With transition-state theory on optB88-vdW//r²SCAN+rVV10 (no better than guessing on published processes), we obtain for the initial uptake of Co(CO)3(NO) with no inhibitor on adsorbate-free TiN(100) paired with non-crystalline SiO2 bearing 4.1 OH per square nanometre (precursor at 10 Pa) (remark: r2SCAN+rVV10 missed its lab check on sticking probabilities; first steps on ideal surfaces, not a film's selectivity; one patch of a glass that a learned potential made; the slab has a lower form; this approach missed its lab check on selectivity; uptake on TiN(100) may be too high) a log10 of the uptake rate on TiN(100) over that on SiO2 (150 °C) of 10.9, a log10 of the uptake rate on TiN(100) over that on SiO2 (250 °C) of 9.5 and a log10 of the uptake rate on TiN(100) over that on SiO2 (350 °C) of 8.5.